First-principles data

Formula, System, Method, Remark, Result
reaction MoCpCl2* → MoCpCl* + Cl* on Mo(110), -, harmonic transition-state theory on optB88-vdW//rev-vdW-DF2, the same calculation in rev-vdW-DF2 missed its lab check on barriers; the saddle has no imaginary mode on a rigid slab; the saddle is mainly another motion than the bond's breaking, log10 kf(200 °C) in s⁻¹ 9.8; log10 kf(300 °C) in s⁻¹ 10.1; log10 kf(400 °C) in s⁻¹ 10.4; log10 of the backward rate constant in site⁻¹ s⁻¹ at 300 °C and unit coverages 4.3
reaction Ru(Me-amd)2* + O* → Ru(Me-amd)* + CH3NC(CH3)(O)NCH3* on Ru(10-15), "Me-amd: N,N'-dimethylacetamidinate", harmonic transition-state theory on RPBE//rev-vdW-DF2, "the saddle is only one stage's, and another may be higher; the barrier may be too low, as DFT didn't follow the whole path; the barrier may be far too high, as the path may not begin at the reactant's lowest pose; DFT didn't follow the whole path", "log10 of the forward rate coefficient in s⁻¹ per surface site at 200 °C, for unit coverages of the reactants -10.8; log10 of the forward rate coefficient in s⁻¹ per surface site at 300 °C, for unit coverages of the reactants -6.8; log10 of the forward rate coefficient in s⁻¹ per surface site at 400 °C, for unit coverages of the reactants -3.9; log10 of the backward rate constant in site⁻¹ s⁻¹ at 300 °C and unit coverages 6.7"
RhI2* dissociation to RhI* + I* at the (111) surface of rhodium, -, harmonic transition-state theory on optB88-vdW//rev-vdW-DF2, the same calculation in rev-vdW-DF2 missed its lab check on barriers; the saddle has no imaginary mode on a rigid slab, log10 kf(200 °C) in s⁻¹ 9.0; log10 kf(300 °C) in s⁻¹ 9.6; log10 kf(400 °C) in s⁻¹ 10.0; log10 of the backward rate constant in site⁻¹ s⁻¹ at 300 °C and unit coverages 11.9
surface reaction HF(ads) → F(ads) + H(ads) on Ir(211), -, harmonic transition-state theory on rev-vdW-DF2, this method missed its lab check on barriers, log10 kf(200 °C) in s⁻¹ 10.0; log10 kf(300 °C) in s⁻¹ 10.3; log10 kf(400 °C) in s⁻¹ 10.6; log10 of the backward rate constant in site⁻¹ s⁻¹ at 300 °C and unit coverages 3.6; log10 of the reactive sticking coefficient at 300 °C -1.4